Sr+Ge co-substituted GaN in the zinc blende structure (cation site fractions: Sr 4.17%, Ge 4.17%), fully relaxed Ga44Sr2Ge2N48 supercell, one special quasi-random structure; HSE06 on r²SCAN+rVV10 geometries (remark: not checked against measurements); relative energy with respect to the wurtzite phase: 37.0 meV per formula unit
layered hexagonal (held flat) GaN with Mg on 8.33% of the cation sites and Ta on 4.17% of the cation sites, stress-free, one quasi-random Ga42Mg4Ta2N48 cell; r2SCAN meta-GGA (remark: not checked against measurements); relative energy with respect to the wurtzite phase: 398.4 meV per formula unit
Na+In co-substituted ZnO in the zinc blende structure (cation site fractions: Na 16.7%, In 16.7%), fully relaxed Zn32Na8In8O48 supercell, one special quasi-random structure; r2SCAN meta-GGA (remark: not checked against measurements); relative energy with respect to the wurtzite phase: 8.5 meV per formula unit
Ga+La co-substituted AlN in the zinc blende structure (cation site fractions: Ga 16.7%, La 16.7%), fully relaxed Al32Ga8La8N48 supercell, one special quasi-random structure; DFT-LDA (remark: not checked against measurements; sensitive to the k-mesh or electronic state); relative energy with respect to the wurtzite phase: 26.8 meV per formula unit